With rev-vdW-DF2, we obtain for the Pd_Ru defect 4.3 Å beneath the Al-terminated (100) surface of RuAl (remark: this method missed its lab check on pure metals) an energy to replace one ruthenium atom with palladium using the elemental solids as reservoirs of -0.99 eV.

Calculations on the NiSi(111) slab with one C atom substituted at the Ni site 1.7 Å below its Ni/Si-terminated surface (lattice parameters b < a < c, C moves off the lattice site on relaxation) with RPBE on rescaled rev-vdW-DF2 geometries (remark: the same calculation in rev-vdW-DF2 missed its lab check on pure metals) yield a substitutional incorporation energy of C from CH4 gas, with 2 H2 released and the displaced Ni placed in ferromagnetic solid Ni of 3.83 eV and an energy change on moving the impurity to this site from an equivalent site 4.0 Å below the surface of -0.54 eV.

Calculations on I substituting for one Si atom at a depth of 2.7 Å in Si-terminated IrSi(011) (axes chosen so that b < a < c) with BEEF-vdW on rescaled rev-vdW-DF2 geometries (remark: the same calculation in rev-vdW-DF2 missed its lab check on pure metals; a whole plane shifted sideways, so it may depend on the slab's size) yield a ΔE for host + HI(g) → host with I replacing one Si + ½ H2(g) + Si(s) of 4.17 eV.

Calculations on the F_W defect 5.1 Å beneath the Si-terminated surface of tetragonal WSi2(112) (F moves off-site on relaxation) with rev-vdW-DF2 (remark: this method missed its lab check on pure metals) yield a ΔE for host + HF(g) → host with F replacing one W + ½ H2(g) + W(s) of 3.56 eV.

Calculations on F in place of one Si atom 0.6 Å below the Si-terminated hexagonal MoSi2(10-11) surface (F moves off-site on relaxation) with r²SCAN+rVV10 on rescaled rev-vdW-DF2 geometries (remark: the same calculation in rev-vdW-DF2 missed its lab check on pure metals; metastable, as a structure with a displaced host atom lies over 1 eV lower) yield a ΔE for host + HF(g) → host with F replacing one Si + ½ H2(g) + Si(s) of 0.22 eV and an energy change on moving the impurity to this site from an equivalent site 4.5 Å below the surface of -3.03 eV.

With r²SCAN+rVV10 on rescaled rev-vdW-DF2 geometries, we obtain for I substituting for one Rh atom at a depth of 4.3 Å in Rh(111) (remark: the same calculation in rev-vdW-DF2 missed its lab check on pure metals; the slab may have a lower magnetic state) a ΔE for host + HI(g) → host with I replacing one Rh + ½ H2(g) + Rh(s) of 2.48 eV.

With rev-vdW-DF2, we obtain for Ga in place of one Ru atom 4.6 Å below the Ru(10-10) surface (remark: this method missed its lab check on pure metals) an E_subst for Ga replacing Ru, with μ(Ga) = E(GaH3, gas) − (3/2)E(H2, gas) and μ(Ru) = E(solid Ru) per atom of -1.47 eV.

Calculations on a single W-for-Rh substitution 2.3 Å under the mixed Al–Rh termination of RhAl(110) with r²SCAN+rVV10 on rescaled rev-vdW-DF2 geometries (remark: the same calculation in rev-vdW-DF2 missed its lab check on pure metals) yield an energy to replace one rhodium atom with tungsten using the elemental solids as reservoirs of 3.87 eV and an energy change on moving the impurity to this site from an equivalent site 4.3 Å below the surface of 0.15 eV.